r²SCAN predicts that an antimony dopant on a gallium site in GaAs (charge 0, atom: As with 3 Ga at 2.47 Å and 1 Sb at 2.69 Å, 2.7 Å from the defect) has a QTAIM atomic charge of As in the ground state of -0.62 e and a Bader charge difference Δq of As (defective minus pristine crystal) of 0.05 e.